[r²SCAN+rVV10] half-Heusler CaAuBi, dilute Al solute (remark: it replaces Bi; with a chemical potential of -0.56 eV for the replaced atom): heat of solution from its element = -0.26 eV
[r2SCAN meta-GGA] L12 Fe3Ge, dilute P solute (remark: it replaces Ge; with a chemical potential of -0.2 eV for the replaced atom): heat of solution from its element = -0.52 eV
[r2SCAN meta-GGA] Cu3Sn (P6_3/mmc), dilute Y solute (remark: it replaces Sn; with a chemical potential of 0.0 eV for the replaced atom): heat of solution from its element = -0.52 eV
[r2SCAN meta-GGA] C54 TiSi2 (Fddd), dilute Sr solute (remark: it replaces Ti; with a chemical potential of -1.59 eV for the replaced atom): heat of solution from its element = 4.21 eV
[r2SCAN meta-GGA] Co4Pt5 (I4/mmm), dilute Fe solute (remark: it replaces Co; with a chemical potential of -0.1 eV for the replaced atom): heat of solution from its element = -0.64 eV
[r2SCAN meta-GGA] fcc Pt, dilute Sc solute (remark: it replaces Pt): heat of solution from its element = -4.41 eV, heat of solution at saturation = 0.25 eV, change of volume = 2.0 Å³ per solute atom, strongest binding with a neighbouring vacancy = -0.11 eV
[r2SCAN meta-GGA] α-Ti3SiC2, dilute Cu solute (remark: it replaces Si; with a chemical potential of -0.65 eV for the replaced atom): heat of solution from its element = 0.45 eV
[r2SCAN meta-GGA] TiSb2 (I4/mcm), dilute P solute (remark: it replaces Sb; with a chemical potential of -0.12 eV for the replaced atom): heat of solution from its element = 0.05 eV
[r2SCAN meta-GGA] layered perovskite Sr2RuO4, dilute Al solute (remark: it replaces Ru; with a chemical potential of -0.86 eV for the replaced atom): heat of solution from its element = -6.54 eV
[r2SCAN meta-GGA] SrRh2Ge2 (I4/mmm), dilute Cu solute (remark: it replaces Ge; with a chemical potential of -1.63 eV for the replaced atom): heat of solution from its element = 0.10 eV
[r²SCAN+rVV10] Sb8Te9 (R-3m), dilute Mn solute (remark: it replaces Sb; with a chemical potential of -0.02 eV for the replaced atom): heat of solution from its element = -0.96 eV
[r2SCAN meta-GGA] CeRhAl (Pnma), dilute Mn solute (remark: it replaces Al; with a chemical potential of -1.05 eV for the replaced atom): heat of solution from its element = 0.02 eV
[r2SCAN meta-GGA] U2Co21B6 (Fm-3m), dilute Cu solute (remark: it replaces Co; with a chemical potential of 0.0 eV for the replaced atom): heat of solution from its element = 0.06 eV
[r2SCAN meta-GGA] V3S (P4_2/nbc), dilute Mg_V defect (remark: with a chemical potential of 0.0 eV for the replaced atom): heat of solution from its element = 1.48 eV
[r2SCAN meta-GGA] C40 TaSi2, dilute Mo solute (remark: it replaces Ta; with a chemical potential of -1.38 eV for the replaced atom): heat of solution from its element = -1.15 eV
[r2SCAN meta-GGA] Co2AlSi2 (P-3m1), dilute P solute (remark: it replaces Al; with a chemical potential of -0.3 eV for the replaced atom): heat of solution from its element = 0.03 eV
[r2SCAN meta-GGA] YNi12B6 (R-3m), dilute Al solute (remark: it replaces Ni; with a chemical potential of -0.29 eV for the replaced atom): heat of solution from its element = -0.66 eV
[r2SCAN meta-GGA] D8m Mo5Si3, dilute Fe solute (remark: it replaces Mo; with a chemical potential of -0.31 eV for the replaced atom): heat of solution from its element = 0.12 eV
[r2SCAN meta-GGA] YB12 (Fm-3m), dilute Mo solute (remark: it replaces Y; with a chemical potential of -3.45 eV for the replaced atom): heat of solution from its element = 1.24 eV
[r2SCAN meta-GGA] NiPtZn3Sn2 (P6_3/mmc), dilute Cu solute (remark: it replaces Zn; with a chemical potential of -0.17 eV for the replaced atom): heat of solution from its element = -0.12 eV
[r2SCAN meta-GGA] Mo9Se11 (P63/m), dilute Sn solute (remark: it replaces Se; with a chemical potential of -1.12 eV for the replaced atom): heat of solution from its element = 0.57 eV
[r2SCAN meta-GGA] Mo (Im-3m), dilute Rh solute (remark: it replaces Mo): heat of solution from its element = 0.60 eV, heat of solution at saturation = 0.99 eV, change of volume = -1.7 Å³ per solute atom, strongest binding with a neighbouring vacancy = 0.50 eV
[r2SCAN meta-GGA] A15 W, dilute Zn solute (remark: it replaces W): heat of solution from its element = 0.98 eV, change of volume = -3.4 Å³ per solute atom, strongest binding with a neighbouring vacancy = 0.21 eV
[r2SCAN meta-GGA] Ta3Ni20B6 (Fm-3m), dilute Al solute (remark: it replaces Ta; with a chemical potential of -1.67 eV for the replaced atom): heat of solution from its element = -1.66 eV